Simulation summary

1. Ni$_2$NH (space group P$\bar{4}$m2): GGA-PBE (remark: doubtful) DOS within ~0.2 eV of E$_F$ 0.223 states/eV per atom
2. MgCoTe2 (space group P-4m2): GGA-PBE (remark: not the ground state) N(E$_F$) 0.965 states/eV per atom, average v$_F$ 2.857 10⁵ m/s
3. SnTi$_4$C$_3$Ge$_2$ (space group P3m1): GGA-PBE DOS within ~0.2 eV of E$_F$ 0.537 states/eV per atom
4. Ag$_4$AsF (space group R$\bar{3}$m): MS2 (remark: doubtful: it includes the strain energy of another functional's geometry) ΔH$_f$ -0.18 eV per atom